First-principles data

Mg3PtO5 (space group Pmn21, no. 31), no spin
functional: DFT-r2SCAN
enthalpy of formation: -2.15 eV per atom

NiSn2 (space group Fm-3m)
functional: DFT-r2SCAN
enthalpy of formation: -0.13 eV per atom

Sr3MgGeP4 (space group P21/c, no. 14)
functional: DFT-r2SCAN
enthalpy of formation: -1.03 eV per atom

CaMnO(SeO3) (space group P21/c, no. 14)
functional: r²SCAN+U
enthalpy of formation: -2.00 eV per atom